1. NbPt12Al3 (P4/mmm), neutral Pt-on-Al antisite (site 2 of 2), 32-atom cell: r2SCAN+SOC electronic density of states near the Fermi level (within about 0.4 eV) 0.581 states/eV per atom
2. Ga7Fe5Sc (Cm, #8), neutral Fe vacancy (next to 3 Fe and 7 Ga), 26-atom supercell: r2SCAN+rVV10 electronic density of states near the Fermi level (within about 0.4 eV) 0.447 states/eV per atom, spin polarization around the Fermi energy -22.34 %, total spin moment per cell 20.55 μB, largest single-site spin moment (m_max) 2.749 μB
3. Ta2LaSiGeC (P4mm, #99): LAK electronic density of states near the Fermi level (within about 0.4 eV) 0.499 states/eV per atom
4. Ti2CuSn (P4/mmm), Pt substituting for Cu, 1 in 8: r²SCAN electronic density of states near the Fermi level (within about 0.4 eV) 0.956 states/eV per atom
5. Ni3Pt2Co2 (R3m, #160): PBEsol electronic density of states near the Fermi level (within about 0.4 eV) 1.199 states/eV per atom, spin polarization around the Fermi energy -62.26 %, largest single-site spin moment (m_max) 1.847 μB
6. B2 NiMn (Pm-3m), Zn substituting for Mn, 6.25% Zn: r²SCAN electronic density of states near the Fermi level (within about 0.4 eV) 0.498 states/eV per atom, spin polarization around the Fermi energy -37.61 %, total spin moment per cell 70.19 μB, largest single-site spin moment (m_max) 3.758 μB
7. GaPt6Y (P4/mmm, #123), Pd-for-Pt substitution (next to 2 Ga, 8 Pt and 2 Y), 1 in every 24 substituted: HSE06 electronic density of states near the Fermi level (within about 0.4 eV) 0.483 states/eV per atom
8. Ni2YGeP (I4mm, #107): v2-sregTM electronic density of states near the Fermi level (within about 0.4 eV) 0.514 states/eV per atom
9. Ni3IrSc2 (R-3m, #166), neutral Ni vacancy, 24-atom supercell: HSE06 electronic density of states near the Fermi level (within about 0.4 eV) 0.589 states/eV per atom
10. CuCaO2 (P4/mmm, #123): LDA (VWN) electronic density of states near the Fermi level (within about 0.4 eV) 0.195 states/eV per atom
11. La2Ir4ZnGe3 (P-4m2): HSE06 electronic density of states near the Fermi level (within about 0.4 eV) 0.435 states/eV per atom
12. Ta3Cr (P4/mmm), neutral Ta vacancy (13-fold site), 32-atom cell: r2SCAN+rVV10 electronic density of states near the Fermi level (within about 0.4 eV) 1.112 states/eV per atom
13. ZnCoIrZr (F-43m, #216), Pt-for-Ir substitution, 1 in every 8 substituted: r²SCAN (remark: doubtful: the cells may be in different spin or electronic states, so their differences needn't come from the stated change) electronic density of states near the Fermi level (within about 0.4 eV) 0.504 states/eV per atom, total spin moment per cell 3.339 μB
14. Co2Y5Si (Fmmm, #69), Zn-for-Co substitution (site 1 of 2), 1 in every 8 substituted: r²SCAN electronic density of states near the Fermi level (within about 0.4 eV) 0.920 states/eV per atom
15. SnNi2Nb (Fm-3m, #225): OFR2 electronic density of states near the Fermi level (within about 0.4 eV) 0.683 states/eV per atom
16. Ni9Pt2Ir (P4/mmm, #123), Au-for-Ir substitution, 1 in every 4 substituted: GAM electronic density of states near the Fermi level (within about 0.4 eV) 1.355 states/eV per atom, spin polarization around the Fermi energy -67.13 %, largest single-site spin moment (m_max) 1.060 μB
17. InNi3 (P6_3/mmc, #194), Sn-for-Ni substitution, 1 in every 18 substituted: HSE06 electronic density of states near the Fermi level (within about 0.4 eV) 0.321 states/eV per atom, spin polarization around the Fermi energy -20.12 %, largest single-site spin moment (m_max) 0.851 μB
18. TaHfSe (P4/nmm, #129), W-for-Ta substitution, 1 in every 8 substituted: r2SCAN+D3(BJ)-ATM electronic density of states near the Fermi level (within about 0.4 eV) 0.483 states/eV per atom
19. Al4Nb2La (I4/mmm, #139), neutral antisite La on the Nb sublattice, 28-atom supercell: PBEsol electronic density of states near the Fermi level (within about 0.4 eV) 0.645 states/eV per atom
20. Ta2Zr4C5 (C2/m, #12), Ge-for-C substitution (site 2 of 3), 1 in every 15 substituted: r²SCAN electronic density of states near the Fermi level (within about 0.4 eV) 0.289 states/eV per atom
21. GaZn3Nb2 (R-3m, #166), Hf-for-Nb substitution, 1 in every 8 substituted: HSE06 electronic density of states near the Fermi level (within about 0.4 eV) 0.350 states/eV per atom
22. AlB2-type scandium diboride, Sb-for-Sc substitution, 1 in every 8 substituted: r²SCAN electronic density of states near the Fermi level (within about 0.4 eV) 0.287 states/eV per atom
23. W5CrB8 (C2, #5): PBEsol electronic density of states near the Fermi level (within about 0.4 eV) 0.421 states/eV per atom, spin polarization around the Fermi energy 1.37 %, largest single-site spin moment (m_max) 0.308 μB, E_mix (ref. Cr3B4 and W3B4, both Immm) 0.658 meV atom⁻¹
24. Ba3CaSn2O9 (P-3m1), neutral Ba vacancy (site 1 of 2), 30-atom cell: HSE06 electronic density of states near the Fermi level (within about 0.4 eV) 0.706 states/eV per atom